DFT results

Li₂MgHfSe₄ (P2/m); r²SCAN; average Bader charge of Li 0.91 e; average Bader charge of Mg 1.69 e; average Bader charge of Hf 2.14 e; average Bader charge of Se -1.41 e
LaNiSn (C2/m); r²SCAN; average Bader charge of La 1.36 e; average Bader charge of Ni -0.70 e; average Bader charge of Sn -0.66 e
K₆CdO₄ (P6₃mc); r²SCAN; average Bader charge of K 0.78 e; average Bader charge of Cd 1.00 e; average Bader charge of O -1.42 e
TlCoBr4 (P-1); r2SCAN+U+rVV10; average Bader charge of Tl 0.87 e; average Bader charge of Co 1.08 e; average Bader charge of Br -0.49 e